When a surface Zn atom (bonded to 3 O, and to I of the adsorbate; 0.9 Å below the adsorbate-free surface's top heavy atom; one of 3 alike) beside reacted SiH2I2 (split into H2ISi (on O) and I (on Zn)) on bare a-InGaZnO4 (surface concentration Γ = 0.86 nm⁻²) is calculated with r²SCAN ΔSCF on r²SCAN+rVV10 geometries (remark: its lab check passed, but had no case like this; one small patch, and a learned potential made the glass; other products may be lower), the XPS chemical shift of Zn 2p3/2 from the substrate component is 0.81 eV, the initial-state term of ΔE_B(Zn 2p3/2) relative to the substrate line is 0.78 eV and the Zn 2p3/2 final-state shift vs. the substrate line is 0.03 eV.

When a surface Zn atom (bonded to 3 O, and to N of the adsorbate; 1.1 Å below the adsorbate-free surface's top heavy atom) beside the adsorbed product of the step O-H* + Zr(NMe2)4 → O-Zr(NMe2)3* + HNMe2 on hydroxylated wurtzite ZnO(0001) (5.6 bridging OH/nm²) (surface concentration Γ = 0.92 nm⁻²) is calculated with HSE06 ΔSCF on r²SCAN+rVV10 geometries (remark: its lab check passed, but had no case like this; the slab has an unscreened polarization field; the slab's own field lowers the top's lines by roughly 0.2 eV against the substrate's; the product may have lower forms), the XPS chemical shift of Zn 2p3/2 from the substrate component is 0.21 eV.